Compound & Symmetry & Case & Method & Remark & Result \\
\hline
Cu3Au-type Ni3Sn & - & As(Sn), site fraction 1/8 & MACE-MPA-0 (machine-learned potential) & - & ΔE_sub 0.2 eV \\
RhCo2NiAl4 & R-3m, #166 & Pb(Al) (8-fold site), Pb doping level: 25% & DFT-r2SCAN & - & density of states N(E) averaged over approximately EF ± 0.4 eV 0.300 states/eV per atom; electron spin polarization in an energy window around EF 6.99 %; net spin magnetisation per cell 2.76 μB; largest atomic spin magnetic moment 1.304 μB \\
La3Si2C2 & I4/mmm & (100) surface, 9.5 Å film & DFT (LDA) & - & work function φ 3.4 eV \\
Li9BiSb2 & Immm & (001) surface, 6.9 Å film & TASK & - & electron affinity (EA) 2.2 eV \\
Ca3La2 & R-3m, #166 & - & DFT-r2SCAN & - & formation energy 0.0 eV/atom \\
HfNb2CN2 & I4mm, #107 & - & PET-OMat-S (machine-learned potential) & - & bulk modulus K 268 GPa \\
PdSnS & Pca21, #29 & Sn(Pd)×, 24-atom cell, chemical potentials of the pure elements & r²SCAN+rVV10+SOC & - & formation energy E_f 2.0 eV \\
Ti4C (10-11) & R-3m, #166 & 5.1 Å thick & DFT-HSE06 & - & work function φ 3.8 eV \\
ordered PdBiTe0.5Se0.5 & P21, #4 & - & DFT-r2SCAN & - & formation energy -0.4 eV/atom \\
Ge3O4 & - & (010) film, about 12 Å thick, with S for the outermost O & vdW-DF-C09 & - & electron affinity (EA) 4.0 eV \\
ScAu3 (0 0 1) & Pmmn, #59 & 5.0 Å thick & DFT-HSE06 & doubtful: it includes the strain energy of another functional's geometry & surface energy σ 0.9 J m-2 \\
orthorhombic thallium monobromide & - & ultrathin sheet, layer number N = 1 & DFT (LDA) & - & cleavage energy 0.4 J m-2 \\